DFT results

compound  space group  theory  adsorption energy of H by RPBE [eV]  adsorption energy of CO by RPBE [eV]  adsorption energy of H less that of CO by RPBE [eV]
Ni2HfSi(0001) surface  P63/mmc  RPBE  -0.951  -3.04  2.09